According to MS0, PtPd3 (I4/mmm) has a density of electronic states g(E) within roughly 0.2 eV on either side of the Fermi level of 1.795 states/eV per atom, a mean carrier speed at the Fermi energy of 2.880 10⁵ m/s and a relative energy vs. the Pm-3m polymorph of 9.74 meV/atom.
At the hybrid DFT (HSE06) level, AlPdAu6 (I4/mmm) shows a density of electronic states g(E) within roughly 0.2 eV on either side of the Fermi level of 0.253 states/eV per atom.
According to AM05+SOC, AgCuMn2O4 (P-6m2) (remark: not the ground state) has a density of electronic states g(E) within roughly 0.2 eV on either side of the Fermi level of 0.475 states/eV per atom, a maximum local spin moment of 3.664 μ_B and a magnitude of the largest atomic orbital magnetic moment of 0.008 μ_B.
At the hybrid DFT (HSE06) level, HfVCN (Pmn2_1) shows a density of electronic states g(E) within roughly 0.2 eV on either side of the Fermi level of 0.130 states/eV per atom.
At the AM05 level, Pt2PdGa (P4/mmm) shows a density of electronic states g(E) within roughly 0.2 eV on either side of the Fermi level of 0.508 states/eV per atom and a mean carrier speed at the Fermi energy of 6.376 10⁵ m/s.
According to DFT (r2SCAN), La2TiNbGe2 (P-4m2) (+2% biaxial strain in the (001) plane) has a density of electronic states g(E) within roughly 0.2 eV on either side of the Fermi level of 0.943 states/eV per atom, a ΔE vs. the undeformed cell of 8.359 meV/atom and a mean biaxial stress (tension positive) of 2.424 GPa.
At the hybrid DFT (HSE06) level, BaPdGa (P4/nmm) shows a density of electronic states g(E) within roughly 0.2 eV on either side of the Fermi level of 0.529 states/eV per atom.
At the BEEF-vdW level, Y3SiC (Pm-3m) (on the lattice of Sc3SiC) shows a density of electronic states g(E) within roughly 0.2 eV on either side of the Fermi level of 0.320 states/eV per atom.
At the hybrid DFT (HSE06) level, V3Mo3Sn2 (R32) (on the lattice of V3Mo3Ge2) shows a density of electronic states g(E) within roughly 0.2 eV on either side of the Fermi level of 0.304 states/eV per atom.
At the TM level, Al3BP3Sb (P3m1) (at 2 GPa) shows a density of electronic states g(E) within roughly 0.2 eV on either side of the Fermi level of 0.154 states/eV per atom.
At the DFT (r2SCAN) level, PuCl3 (P6_3/m) (+3% biaxial strain in the (0001) plane) (remark: doubtful) shows a density of electronic states g(E) within roughly 0.2 eV on either side of the Fermi level of 1.245 states/eV per atom and a spin polarization near EF of 100 %.
At the DFT-PBEsol level, W2NbAl (P42/mmc) (remark: doubtful) shows a density of electronic states g(E) within roughly 0.2 eV on either side of the Fermi level of 0.516 states/eV per atom.
According to DFT (LDA), LiS8 (P-1) has a density of electronic states g(E) within roughly 0.2 eV on either side of the Fermi level of 0.200 states/eV per atom.
At the DFT (r2SCAN) level, Ba2AlAu (Amm2) (on the lattice of Ba2MgAu) shows a density of electronic states g(E) within roughly 0.2 eV on either side of the Fermi level of 0.832 states/eV per atom, a mean carrier speed at the Fermi energy of 2.958 10⁵ m/s, a direction-averaged ωp of 2.474 eV and a direction-averaged ρλ of 29.76 10⁻¹⁶ Ω m².
At the hybrid DFT (HSE06) level, ZrHf2B6 (P6/mmm) shows a density of electronic states g(E) within roughly 0.2 eV on either side of the Fermi level of 0.078 states/eV per atom.
At the DFT-PBEsol level, Ti2AuB2 (Cmmm) shows a density of electronic states g(E) within roughly 0.2 eV on either side of the Fermi level of 0.386 states/eV per atom, a polycrystalline shear modulus in the Voigt-Reuss-Hill approximation of 140.2 GPa, a modulus of elasticity (Hill average) of 343.9 GPa, a ν_VRH of 0.227, a longitudinal sound velocity vl (polycrystalline) of 6.617 km s⁻¹ and a transverse sound velocity vt of the polycrystalline aggregate of 3.934 km s⁻¹.
According to hybrid DFT (HSE06), PdCu2 (C2/m) (+2.4% uniaxial strain along [100], other dimensions held) has a density of electronic states g(E) within roughly 0.2 eV on either side of the Fermi level of 0.216 states/eV per atom, a ΔE vs. the undeformed cell of 4.646 meV/atom and a uniaxial stress (+ tensile, − compressive) of 4.613 GPa.
According to HSEsol, Fe2RuGa3 (P4/mmm) (remark: doubtful: it relaxed to a cell whose proportions differ from the given one's by over 8%) has a density of electronic states g(E) within roughly 0.2 eV on either side of the Fermi level of 0.323 states/eV per atom, a spin polarization near EF of -30.36 % and a maximum local spin moment of 2.798 μ_B.
At the DFT (r2SCAN) level, NbRh2Zn (Fm-3m) shows a density of electronic states g(E) within roughly 0.2 eV on either side of the Fermi level of 0.733 states/eV per atom, a mean carrier speed at the Fermi energy of 2.811 10⁵ m/s, a direction-averaged ωp of 3.409 eV and a direction-averaged ρλ of 13.44 10⁻¹⁶ Ω m².
According to r2SCAN+SOC, Sn2SiGe3 (Cm) has a density of electronic states g(E) within roughly 0.2 eV on either side of the Fermi level of 0.011 states/eV per atom.
At the DFT (LDA) level, Sc3NiAl5 (P-62m) shows a density of electronic states g(E) within roughly 0.2 eV on either side of the Fermi level of 0.367 states/eV per atom.
At the DFT (LDA) level, AuBe5-type ZrNi5 shows a density of electronic states g(E) within roughly 0.2 eV on either side of the Fermi level of 1.193 states/eV per atom and a maximum local spin moment of 0.000 μ_B.
According to DFT (r2SCAN), HfIn2Ga (I-4m2) has a density of electronic states g(E) within roughly 0.2 eV on either side of the Fermi level of 0.303 states/eV per atom and a mean carrier speed at the Fermi energy of 7.483 10⁵ m/s.
According to r2SCAN+rVV10, HfNi4Au (F-43m) has a density of electronic states g(E) within roughly 0.2 eV on either side of the Fermi level of 0.592 states/eV per atom.